First-principles data

GGA-PBEsol predicts that a neutral vacant In site (site 2 of 4) in In7AlSb8 (space group Amm2) (32-atom cell) has a calculated gap between filled and empty levels of 0.000 eV.
HSE06 hybrid DFT gives neutral antisite Mg on the Si sublattice in dimagnesium silicide (space group Fm-3m) (48-atom cell) a calculated gap between filled and empty levels of 0.000 eV.
r2SCAN meta-GGA gives substitutional Si on the O site (site 1 of 3) in ditantalum pentoxide (space group Pmmn) (10% Si) (remark: doubtful: the moment doesn't fit the electron count, so bands are partly filled on this k-mesh) a calculated gap between filled and empty levels of 0.000 eV and a calculated widest gap near the Fermi level of 0.224 eV. Experiment gives undoped Ta2O5 (phase not stated) a band gap of 3.9 eV.
GGA-PBEsol gives a neutral O interstitial in PbCo2F6 (space group P-31m) (27-atom cell) (remark: doubtful: two programs disagree under PBEsol) a calculated gap between filled and empty levels of 0.000 eV.